r²SCAN+rVV10 gives the reaction Ni(CO)4 → Ni(CO)3* + CO (neutral ligand's displacement) on β-Si3N4(0001) with 6.0 NH2 and 6.0 NH per nm² (1.50 nm² cell) a formed Ni-N bond length in the final state (FS) of 2.09 Å.